Computed values

Calculations on monoclinic MoSeTe in Cm with PBE+D3(BJ) yield a lattice parameter a of 27.20 Å, a b of 3.380 Å, a unit cell dimension c of 5.842 Å, a density of 7.659 g/cc, a nearest-neighbor distance averaged over all atoms of 2.590 Å and a cell angle beta (conventional cell) of 102.4 °.
Calculations on rock-salt LiCl in Fm-3m with DFT (LDA) yield a calculated bandgap energy of 6.47 eV. Measurements on LiCl (Fm-3m) find a band gap of 9.5 eV (approximate, exciton absorption not clearly separated, optical absorption).